Calculated properties

Sr2Rh in Fm-3m
functional: r2SCAN
density ρ: 4.77 g/cm³
decomposition energy (negative if stable): 94 meV per atom
crystal binding energy relative to isolated atoms: 3.12 eV per atom
density of states at the Fermi level: 1.11 per eV per atom

AgBe3AlO5 in R3m
functional: PET-OMAD, quasi-harmonic to first order (on a structure that the potential relaxed and DFT didn't)
mean linear thermal expansivity at 300 K calculated with a machine-learned force field (MLFF): 7.7 ppm/°C
average coefficient of linear thermal expansion between 300 and 1000 K from a machine-learned interatomic potential: 10.6 ppm/°C
MLIP-predicted mode-averaged Gruneisen parameter at T = 300 K: 1.42
lattice thermal expansion coefficient (1/a)(da/dT) at 300 K with an ML potential: 9.4 ppm/°C
linear thermal expansion coefficient along the b axis at 300 K from a machine-learned potential: 9.4 ppm/°C
coefficient of linear thermal expansion parallel to c at 300 K (machine learning force field): 4.5 ppm/°C

Bi2O2S in Pnma, #62
functional: r2SCAN, on the structure from r2SCAN+D4
ion-clamped dielectric constant from the r2SCAN meta-GGA: 9.42

Ca2Mn5In3 in I4/mmm, #139
functional: r2SCAN
formation energy per atom: -0.2 eV per atom

KLuTe2 in P63/mmc
functional: r2SCAN+rVV10
volume per atom: 34 Å^3/atom

HfNi2Be2 in I4/mmm, #139
functional: r2SCAN
formation energy per atom: -0.3 eV per atom

MnRhH2 in R-3m, #166
functional: r2SCAN
density ρ: 7.88 g/cm³
decomposition energy (negative if stable): 73 meV per atom
crystal binding energy relative to isolated atoms: 3.47 eV per atom
density of states at the Fermi level: 0.26 per eV per atom

NaCa2Cd in Fm-3m, #225
functional: r2SCAN
formation energy per atom: -0.1 eV per atom

Ba2PtO2 in I4/m, #87
functional: HSE06
volume per atom: 21 Å^3/atom

arsenopyrite-type FeAsTe
functional: r2SCAN+rVV10
O2 uptake by weight in the first reaction step: 4.1 %

cristobalite-like GeSe2 in I-42d, #122
functional: HSEsol
calculated E_gap: 2.5 eV
measured: GeSe2 (amorphous): optical gap 2.2 eV (optical absorption)

SrEuN in R3m
functional: r2SCAN+rVV10
density ρ: 5.24 g/cm³
decomposition energy (negative if stable): 34 meV per atom
crystal binding energy relative to isolated atoms: 3.88 eV per atom
density of states at the Fermi level: 1.01 per eV per atom

RbGaH2 in Pnma, #62
functional: r2SCAN
density ρ: 3.29 g/cm³
decomposition energy (negative if stable): -41 meV per atom
crystal binding energy relative to isolated atoms: 2.37 eV per atom

Hg2CoTaO6 in R-3
functional: r2SCAN
calculated E_gap: 1.1 eV

Y2S3 in Fddd, #70
functional: r2SCAN
net spin moment: 0.0 μ_B/atom

NiSi3P4 in P-43m, #215
functional: PBE
net spin moment: 0.0 μ_B/atom

Rb7La2Co3 in R-3m, #166
functional: r2SCAN
formation energy per atom: 0.0 eV per atom

MgZnTiO4 in Imma
functional: r2SCAN
density ρ: 4.50 g/cm³
decomposition energy (negative if stable): 10 meV per atom
crystal binding energy relative to isolated atoms: 5.52 eV per atom

CoAlO3 in R3c, #161, ISPIN = 1
functional: r2SCAN+U
calculated minimum vertical gap between the valence and conduction bands: 2.53 eV

Na3BiZn2O6 in C2/m, #12
functional: r2SCAN
r2SCAN electronic dielectric constant: 3.82

Na2TeO4 in Pbcn, #60
functional: HSE06
calculated minimum vertical gap between the valence and conduction bands: 3.89 eV

LiHf2AsS3 in P2_1/m, #11
functional: HSE06
calculated minimum vertical gap between the valence and conduction bands: 0.73 eV

ordered CsI0.25Br0.75 in Im-3m, #229
functional: HSE06
calculated E_gap: 5.3 eV

LaTh6Au3 in P6_3mc, #186
functional: r2SCAN
density ρ: 11.79 g/cm³
decomposition energy (negative if stable): 57 meV per atom
crystal binding energy relative to isolated atoms: 5.38 eV per atom
density of states at the Fermi level: 1.23 per eV per atom

BaCuScS3 in Cmcm
functional: r2SCAN
density ρ: 4.43 g/cm³
decomposition energy (negative if stable): -75 meV per atom
crystal binding energy relative to isolated atoms: 5.03 eV per atom

InRhO4H2 in R-3m, #166
functional: r2SCAN
volume per atom: 10 Å^3/atom

Sc2ON in I4_1/amd, #141
functional: r2SCAN
volume per atom: 11 Å^3/atom

ErMgSn in I4/mmm, #139
functional: PBE
modulus of rigidity (G): 37 GPa
E: 91 GPa

PtBiSb in P2_13, #198
functional: r2SCAN+rVV10
modulus of rigidity (G): 50 GPa
E: 131 GPa

AgScHf2O6 in P2/m
functional: r2SCAN
net spin moment: 0.0 μ_B/atom

TiVF6 in Fm-3m, #225
functional: r2SCAN+U
volume per atom: 15 Å^3/atom

NaFeCl4 in P2_12_12_1, #19
functional: r2SCAN+U
formation energy per atom: -1.4 eV per atom